Task: estimate the harmonic transition-state theory on rev-vdW-DF2 result for the reaction H2O* + Cl* → HCl* + OH* on Si-terminated C54-TiSi2(111) (remark: this method missed its lab check on barriers).
Answer: log10 of the forward rate constant in s⁻¹ (200 °C, per site at unit coverages) 9.6, log10 of the forward rate constant in s⁻¹ (300 °C, per site at unit coverages) 10.0, log10 of the forward rate constant in s⁻¹ (400 °C, per site at unit coverages) 10.3 and log10 of the backward rate constant in s⁻¹ (300 °C, per site at unit coverages) 11.2

Q: What does harmonic transition-state theory on r²SCAN+rVV10//rev-vdW-DF2 give for CH2NH* dissociation to CHNH* + H* on the (110) face of the γ phase of TiAl, Al-terminated (remark: the same calculation in rev-vdW-DF2 missed its lab check on barriers; the slab's lower magnetic state isn't used)?
A: The log10 of the forward rate constant in s⁻¹ (200 °C) is 10.3, the log10 of the forward rate constant in s⁻¹ (300 °C) is 10.9, the log10 of the forward rate constant in s⁻¹ (400 °C) is 11.2, the log10 of the backward rate constant in s⁻¹ (300 °C, per site at unit coverages) is 6.2 and the log10 of the reaction probability per collision from the gas (300 °C) is 0.0.

Task: estimate the harmonic transition-state theory on optB88-vdW//rev-vdW-DF2 result for bond scission in SiH3Cl* yielding SiH2Cl* + H* on Si-terminated TiSi(210) (axes chosen so that b < c < a) (remark: the same calculation in rev-vdW-DF2 missed its lab check on barriers).
Answer: log10 of the forward rate constant in s⁻¹ (200 °C) 12.4, log10 of the forward rate constant in s⁻¹ (300 °C) 12.6, log10 of the forward rate constant in s⁻¹ (400 °C) 12.8, log10 of the backward rate constant in s⁻¹ (300 °C, per site at unit coverages) 12.0 and log10 of the reaction probability per collision from the gas (300 °C) 0.0

Q: What does harmonic transition-state theory on optB88-vdW//rev-vdW-DF2 give for CCN* -> CN* + C* at the Si-terminated tetragonal MoSi2 (112) surface (remark: the same calculation in rev-vdW-DF2 missed its lab check on barriers)?
A: The log10 of the forward rate constant in s⁻¹ (200 °C) is -4.5, the log10 of the forward rate constant in s⁻¹ (300 °C) is -1.4 and the log10 of the forward rate constant in s⁻¹ (400 °C) is 0.9.

Task: estimate the harmonic transition-state theory on rev-vdW-DF2 result for CHNC(CH3)NC* → CH3CNCH* + CN* on Ir(111) (remark: this method missed its lab check on barriers).
Answer: log10 of the forward rate constant in s⁻¹ (200 °C) -4.2, log10 of the forward rate constant in s⁻¹ (300 °C) -1.2, log10 of the forward rate constant in s⁻¹ (400 °C) 1.0 and log10 of the backward rate constant in s⁻¹ (300 °C, per site at unit coverages) 7.4

Q: What does harmonic transition-state theory on optB88-vdW//rev-vdW-DF2 give for the reaction (EtCp)* → cyclo[C(CHCH3)CHCHCHCH]* + H* on Al/Ni-terminated NiAl(110) (remark: the same calculation in rev-vdW-DF2 missed its lab check on barriers)?
A: The log10 of the forward rate constant in s⁻¹ (200 °C) is 5.5, the log10 of the forward rate constant in s⁻¹ (300 °C) is 6.8, the log10 of the forward rate constant in s⁻¹ (400 °C) is 7.7 and the log10 of the backward rate constant in s⁻¹ (300 °C, per site at unit coverages) is 7.7.

Task: estimate the harmonic transition-state theory on r²SCAN+rVV10//rev-vdW-DF2 result for the splitting of Ti(C2H4)Br3* into TiBr3* and C2H4* on the Al3Ti(110) surface with aluminum as the outermost layer (remark: the same calculation in rev-vdW-DF2 missed its lab check on barriers; may include the slab's own magnetism).
Answer: log10 of the forward rate constant in s⁻¹ (200 °C) 7.7, log10 of the forward rate constant in s⁻¹ (300 °C) 8.7 and log10 of the forward rate constant in s⁻¹ (400 °C) 9.4

Task: estimate the harmonic transition-state theory on rev-vdW-DF2 result for the splitting of adsorbed H2 into 2 hydrogen adatoms on the (0001) surface of ruthenium precovered with 1.3 ethylcyclopentadienyl ligands per square nanometer (simulation cell of 1.59 nm² in the surface plane) (remark: this method missed its lab check on clean surfaces' barriers; an adsorbed state may be short-lived).
Answer: log10 of the forward rate constant in s⁻¹ (200 °C) 13.0, log10 of the forward rate constant in s⁻¹ (300 °C) 13.1 and log10 of the forward rate constant in s⁻¹ (400 °C) 13.1

Q: What does harmonic transition-state theory on r²SCAN+rVV10//rev-vdW-DF2 give for the bond scission of adsorbed CH3N(CH2)CH2 that gives CH3N(CH)CH2* and H* on molybdenum (110) (remark: the same calculation in rev-vdW-DF2 missed its lab check on barriers)?
A: The log10 of the forward rate constant in s⁻¹ (200 °C) is 7.3, the log10 of the forward rate constant in s⁻¹ (300 °C) is 8.3, the log10 of the forward rate constant in s⁻¹ (400 °C) is 9.1 and the log10 of the backward rate constant in s⁻¹ (300 °C, per site at unit coverages) is 3.6.

Task: estimate the harmonic transition-state theory on rev-vdW-DF2 result for the elementary step SiCl3CH3* + * → SiCl2CH3* + Cl* on NbSi2(10-12) with Si termination (remark: this method missed its lab check on barriers).
Answer: log10 of the forward rate constant in s⁻¹ (200 °C) 6.6, log10 of the forward rate constant in s⁻¹ (300 °C) 7.5, log10 of the forward rate constant in s⁻¹ (400 °C) 8.2, log10 of the backward rate constant in s⁻¹ (300 °C, per site at unit coverages) -0.1 and log10 of the reaction probability per collision from the gas (300 °C) -5.2

Task: estimate the harmonic transition-state theory on optB88-vdW//rev-vdW-DF2 result for bond cleavage in CH3C(CH2)CH3* yielding CH3C(CH2)CH2* and H* on the Mo/N-terminated (001) facet of β-phase Mo2N (remark: the same calculation in rev-vdW-DF2 missed its lab check on barriers).
Answer: log10 of the forward rate constant in s⁻¹ (200 °C) 8.8, log10 of the forward rate constant in s⁻¹ (300 °C) 9.5, log10 of the forward rate constant in s⁻¹ (400 °C) 10.0, log10 of the backward rate constant in s⁻¹ (300 °C, per site at unit coverages) 5.4 and log10 of the reaction probability per collision from the gas (300 °C) 0.0

Q: What does harmonic transition-state theory on r²SCAN+rVV10//rev-vdW-DF2 give for the reaction Ti(N(CH3)2)2Cp(NH)* + H* → Ti(N(CH3)2)Cp(NH)* + HN(CH3)2* on N/Ti-terminated TiN(100) (remark: the same calculation in rev-vdW-DF2 missed its lab check on barriers)?
A: The log10 of the forward rate constant in s⁻¹ (200 °C, per site at unit coverages) is -1.2, the log10 of the forward rate constant in s⁻¹ (300 °C, per site at unit coverages) is 1.2, the log10 of the forward rate constant in s⁻¹ (400 °C, per site at unit coverages) is 2.8 and the log10 of the backward rate constant in s⁻¹ (300 °C, per site at unit coverages) is -7.4.

Task: estimate the harmonic transition-state theory on RPBE//rev-vdW-DF2 result for the reaction CH2CHCHNC* → CH2CHCH* + CN* on Ni-terminated δ-Ni2Si(100) (axes b < a < c).
Answer: log10 of the forward rate constant in s⁻¹ (200 °C) 1.7, log10 of the forward rate constant in s⁻¹ (300 °C) 3.7, log10 of the forward rate constant in s⁻¹ (400 °C) 5.1 and log10 of the backward rate constant in s⁻¹ (300 °C, per site at unit coverages) 2.6

Q: What does harmonic transition-state theory on RPBE//rev-vdW-DF2 give for the reaction Rh(EtCp)(CO)2* → Rh(EtCp)(CO)* + CO* on Rh(111) (remark: it probably has a faster way to split)?
A: The log10 of the forward rate constant in s⁻¹ (200 °C) is 11.9, the log10 of the forward rate constant in s⁻¹ (300 °C) is 12.1, the log10 of the forward rate constant in s⁻¹ (400 °C) is 12.2, the log10 of the backward rate constant in s⁻¹ (300 °C, per site at unit coverages) is 7.0 and the log10 of the reaction probability per collision from the gas (300 °C) is 0.0.

Task: estimate the harmonic transition-state theory on r²SCAN+rVV10//rev-vdW-DF2 result for the reaction CH3N* → CH3* + N* on Al/Rh-terminated RhAl(110) (remark: the same calculation in rev-vdW-DF2 missed its lab check on barriers).
Answer: log10 of the forward rate constant in s⁻¹ (200 °C) -7.5, log10 of the forward rate constant in s⁻¹ (300 °C) -3.9, log10 of the forward rate constant in s⁻¹ (400 °C) -1.4 and log10 of the backward rate constant in s⁻¹ (300 °C, per site at unit coverages) 0.5

Task: estimate the harmonic transition-state theory on optB88-vdW//rev-vdW-DF2 result for the reaction Ni(iPr-dad)2* → Ni(CH3CH(CH3)NCHCHNC(CH3)CH3)(iPr-dad)* + H* on Ni/Si-terminated NiSi(111) precovered with 13.0 Si per nm² (1.54 nm² cell, iPr-dad: 1,4-diisopropyl-1,4-diazabutadiene) (remark: the same calculation in rev-vdW-DF2 missed its lab check on clean surfaces' barriers; the search may have missed a lower arrangement of the layer).
Answer: log10 of the forward rate constant in s⁻¹ (200 °C) 6.8, log10 of the forward rate constant in s⁻¹ (300 °C) 7.7, log10 of the forward rate constant in s⁻¹ (400 °C) 8.3 and log10 of the reaction probability per collision from the gas (300 °C) 0.0